Simulation summary

[DFT-LDA] Zn₃Cd₂MgS₆ [Pmm2] (remark: doubtful: it includes the strain energy of another functional's geometry): energy of formation = -0.87 eV/atom
[DFT (r2SCAN)] VMo₂TiSi₄ [Pmm2]: energy of formation = -0.30 eV/atom
[DFT (PBEsol)] BiSnCu [P6₃mc]: energy of formation = 0.08 eV/atom
[DFT (PBEsol)] GaYMgO₄ [Imma]: energy of formation = -2.67 eV/atom
[hybrid DFT (HSE06)] SnIn₂GeSe₄ [P2/m]: energy of formation = -0.33 eV/atom
[RPA@r2SCAN] BaCO3 [Imm2]: energy of formation = -2.39 eV/atom; vs experimental value: BaCO3 (Pnma): formation enthalpy -1216 kJ/mol (298 K)
[PET-MAD-S 1.6 (machine-learned potential)] Al5Sb3Te3 [Pmm2]: energy of formation = -0.39 eV/atom
[MACE-MPA-0 (machine-learned potential)] LaCa [P4/nmm]: energy of formation = 0.02 eV/atom
[DFT (r2SCAN)] Al₂Co [Fm-3m]: energy of formation = -0.20 eV/atom
[rMS-RPBEl] Al₂GaBN₄ [I-42m]: energy of formation = -0.86 eV/atom
[hybrid DFT (HSE06)] Ag2CuPS4 [I-4] (remark: doubtful: it includes the strain energy of another functional's geometry): energy of formation = -0.31 eV/atom
[DFT (r2SCAN)] Hg₈SeTe₇ [P-4m2]: energy of formation = -0.20 eV/atom
[DFT (r2SCAN)] Pd3CuZn2 [P4/mmm]: energy of formation = -0.47 eV/atom
[r2SCAN+SOC] BeCdGe2Sb4 [I-4]: energy of formation = 0.02 eV/atom
[vdW-DF3-opt1] Pt2Te2ClF3 [P1]: energy of formation = -1.03 eV/atom
[PET-MAD-S 1.6 (machine-learned potential)] AlInLi₂SeS₃ [Cm]: energy of formation = -1.28 eV/atom
[MACE-MPA-0 (machine-learned potential)] CuTi₅ [P4/mmm]: energy of formation = -0.02 eV/atom
[MACE-MPA-0 (machine-learned potential)] Sc4Zr2In2ON [I4/mmm]: energy of formation = -1.27 eV/atom
[rMS-RPBEl] Zn₂AuLa [R3m] (remark: doubtful: it includes the strain energy of another functional's geometry): energy of formation = -0.48 eV/atom
[GAM] BiAuLiCs [Ama2] (remark: doubtful: it includes the strain energy of another functional's geometry): energy of formation = -0.20 eV/atom
[PET-MAD-S 1.6+D3(BJ) (machine-learned potential)] Sc₃RbK₂S₆ [Cm]: energy of formation = -2.12 eV/atom
[hybrid DFT (HSE06)] AuBiIn [F-43m]: energy of formation = -0.07 eV/atom
[DFT-LDA] Sc3LuO6 [P3m1] (remark: doubtful: it includes the strain energy of another functional's geometry): energy of formation = -3.82 eV/atom
[DFT (PBEsol)] NbTaRb₂O₆ [Imm2]: energy of formation = -2.59 eV/atom
[hybrid DFT (HSE06)] InLuC₃N₆ [R3]: energy of formation = -0.33 eV/atom
[DFT (PBEsol)] AuCuRuV [Pmmm]: energy of formation = 0.01 eV/atom
[DFT (PBEsol)] Ba2In3Ge [R-3m]: energy of formation = -0.49 eV/atom
[DFT (PBEsol)] AlRbCs₂F₆ [Fm-3m]: energy of formation = -3.18 eV/atom
[DFT (PBEsol)] CdBa₂F₆ [Immm]: energy of formation = -3.28 eV/atom
[r2SCAN+SOC] Nb₃MoC₂N₂ [P3m1]: energy of formation = -0.75 eV/atom
[LAK] ZnIr₂Sc₃ [P4/mmm]: energy of formation = -0.95 eV/atom
[OFR2] BaSr3Al8 [P3m1]: energy of formation = -0.26 eV/atom